Computed values

With r2SCAN+rVV10, we obtain for a single Ge adatom on bare InAs(110) (remark: this method missed its lab check on barriers) an adatom migration barrier for hopping in the most favorable direction of 0.477 eV and a hopping diffusion barrier E_hop along the next-easiest direction after the easiest of 0.864 eV.
Calculations on a single Mn adatom on Cu(110) under 1.5% of biaxial tension with RPBE (remark: not checked against measurements) yield an adatom migration barrier for hopping in the most favorable direction of 0.130 eV, a hopping diffusion barrier E_hop along the next-easiest direction after the easiest of 0.998 eV and an activation barrier for atomic exchange between the adatom and the surface layer of 0.145 eV.
With RPBE, we obtain for V/W2N(001) (single adatom, clean surface, tetragonal β-Mo2N structure type) (remark: the same calculation in r2SCAN+rVV10 missed its lab check on barriers; the adatom is metastable, as it's lower once it enters or rearranges the surface; it may sink or react before it hops; functionals disagree on its spin; the surface is metastable, as it has a lower form) an adatom migration barrier for hopping in the most favorable direction of 0.707 eV.
Calculations on a single magnesium atom on the (211) face of molybdenum with r2SCAN+rVV10 (remark: this method missed its lab check on barriers; the program warned about an electronic state; the slab's magnetism may be an artefact) yield an adatom migration barrier for hopping in the most favorable direction of 0.228 eV.
With RPBE, we obtain for a single germanium atom on the (100) face of silver (remark: the same calculation in r2SCAN+rVV10 missed its lab check on barriers) an adatom migration barrier for hopping in the most favorable direction of 0.664 eV and an activation barrier for atomic exchange between the adatom and the surface layer of 0.412 eV.
With HSE06//r2SCAN+rVV10, we obtain for a single C adatom on monolayer MoSe2 (remark: the same calculation in r2SCAN+rVV10 missed its lab check on barriers; the adatom is metastable, as it's lower once it enters or rearranges the surface; it may sink or react before it hops) an adatom migration barrier for hopping in the most favorable direction of 2.309 eV.
Calculations on an isolated Co adatom on Al(111) whose top layer contains Mg at a fraction of 1/4 with RPBE (remark: not checked against measurements; the adatom is metastable, as it's lower once it enters or rearranges the surface; functionals disagree on its spin; the added element's arrangement is assumed) yield an adatom migration barrier for hopping in the most favorable direction of 0.917 eV and an activation barrier for atomic exchange between the adatom and the surface layer of 0.013 eV.
Calculations on an isolated W adatom on Ta(110) whose top layer contains Au at a fraction of 1/4 with RPBE (remark: not checked against measurements; the added element's arrangement is assumed) yield an adatom migration barrier for hopping in the most favorable direction of 1.385 eV and an activation barrier for atomic exchange between the adatom and the surface layer of 0.750 eV.
Calculations on a single Ge adatom on bare MgO(100) with r2SCAN+rVV10 (remark: this method missed its lab check on barriers; assumes that the spin changes freely along the path) yield an adatom migration barrier for hopping in the most favorable direction of 0.826 eV.
Calculations on a single S adatom on Ti(0001) with r2SCAN+rVV10 (remark: this method missed its lab check on barriers) yield an adatom migration barrier for hopping in the most favorable direction of 0.179 eV.
With r2SCAN+rVV10, we obtain for a single Os atom adsorbed on TiN(111) with a complete O overlayer at the bulk-continuation N sites (remark: this method missed its lab check on barriers; the adatom is metastable, as it's lower once it enters or rearranges the surface; an idealized termination) an adatom migration barrier for hopping in the most favorable direction of 0.789 eV.
Calculations on a single adsorbed manganese atom on the uncovered (100) facet of c-TaN in its distorted geometry with RPBE (remark: the same calculation in r2SCAN+rVV10 missed its lab check on barriers; a soft, vacancy-free slab, unlike the real crystal) yield an adatom migration barrier for hopping in the most favorable direction of 0.300 eV and a hopping diffusion barrier E_hop along the next-easiest direction after the easiest of 0.337 eV.
With RPBE, we obtain for a single adsorbed nickel atom on (111)-oriented platinum strained 3% in biaxial tension (remark: not checked against measurements) an adatom migration barrier for hopping in the most favorable direction of 0.248 eV.
Calculations on a single C adatom on Nb(110) with r2SCAN+rVV10 (remark: this method missed its lab check on barriers; the adatom is metastable, as it's lower once it enters or rearranges the surface; it may sink or react before it hops) yield an adatom migration barrier for hopping in the most favorable direction of 1.748 eV.
Calculations on a single chlorine atom on the (100) face of iridium with r2SCAN+rVV10 (remark: this method missed its lab check on barriers) yield an adatom migration barrier for hopping in the most favorable direction of 0.182 eV.
With RPBE, we obtain for an isolated Co adatom on Ru(0001) whose top layer contains W at a fraction of 1/4 (remark: not checked against measurements; the added element's arrangement is assumed) an adatom migration barrier for hopping in the most favorable direction of 0.250 eV.
Calculations on a single nitrogen atom on the (100) face of tungsten with RPBE (remark: the same calculation in r2SCAN+rVV10 missed its lab check on barriers; probably depends on the cell's size) yield an adatom migration barrier for hopping in the most favorable direction of 0.530 eV.
Calculations on a single W adatom on monolayer h-BN under 3% of biaxial tension with PBEsol (remark: the same calculation in r2SCAN+rVV10 missed its lab check on barriers; functionals disagree on its spin) yield an adatom migration barrier for hopping in the most favorable direction of 0.043 eV.
Calculations on a single rhodium atom on the (111) face of gold with r2SCAN+rVV10 (remark: this method missed its lab check on barriers; functionals disagree on its spin) yield an adatom migration barrier for hopping in the most favorable direction of 0.106 eV.
With PBEsol, we obtain for a single Co adatom on monolayer 1T-HfSe2 (remark: the same calculation in r2SCAN+rVV10 missed its lab check on barriers; functionals disagree on its spin) an adatom migration barrier for hopping in the most favorable direction of 1.064 eV.
Calculations on a single Ge adatom on Ni(111) with r2SCAN+rVV10 (remark: this method missed its lab check on barriers) yield an adatom migration barrier for hopping in the most favorable direction of 0.113 eV.
Calculations on a single Re atom adsorbed on graphene with rev-vdW-DF2 (remark: the same calculation in r2SCAN+rVV10 missed its lab check on barriers; the search for paths was incomplete; functionals disagree on its spin) yield an adatom migration barrier for hopping in the most favorable direction of 0.001 eV.
Calculations on a single Hf adatom on bare ZrN(100) with rev-vdW-DF2 (remark: the same calculation in r2SCAN+rVV10 missed its lab check on barriers; the program warned about an electronic state) yield an adatom migration barrier for hopping in the most favorable direction of 0.796 eV.
With r2SCAN+rVV10, we obtain for a single Cr adatom on Si(111), with one Cl on each top Si atom (remark: this method missed its lab check on barriers; the adatom is metastable, as it's lower once it enters or rearranges the surface) an adatom migration barrier for hopping in the most favorable direction of 0.108 eV.